First-principles data

Within DFT-LDA, CdInPSe (R3m) (remark: doubtful: it includes the strain energy of another functional's geometry) is found to have a formation enthalpy of -0.35 eV/atom.

Pt substituting for Ni in Li2NiO6I (R3) (1 in 4) was studied in DFT-LDA (remark: doubtful: it includes the strain energy of another functional's geometry), where its substitution energy E_sub equals 0.13 eV.

Within r2SCAN meta-GGA, Co replacing Fe in FeIr₂ (P3̄m1) (on 1 of 9 sublattice sites) is found to have a substitution energy E_sub of 0.06 eV.

MgNi4Ag4 (I4/mmm) was studied in EAM (force field), where its single-crystal elastic constant C44 equals 52.99 GPa, its ω_max(Γ) of the simulation cell equals 335.6 1/cm, its VRH Poisson's ratio equals 0.358, its isotropic aggregate V_P equals 4.371 km s⁻¹, its transverse elastic wave velocity in the polycrystal equals 2.057 km s⁻¹ and its Debye temperature from elastic constants equals 277.2 K.